Computed values

- tungsten disilicide (WSi2) (space group I4/mmm), Pd solute, Δμi ≤ 0 and vacancy E_f ≥ 0 as the only bounds on the rich limits, no limits from other compounds: PBEsol on r2SCAN geometries (remark: the same calculation in r2SCAN missed its lab check; may not be converged with the cell's size; this route is in doubt) activation energy for W-vacancy-mediated diffusion at equilibrium under W-rich conditions, referenced to the most stable site 10.17 eV, equilibrium Ea for Si-vacancy-assisted diffusion from the ground-state site, W-rich 2.42 eV, equilibrium Ea for W-vacancy-assisted diffusion from the ground-state site, Si-rich 8.21 eV, activation energy for Si-vacancy-mediated diffusion at equilibrium under Si-rich conditions, referenced to the most stable site 4.48 eV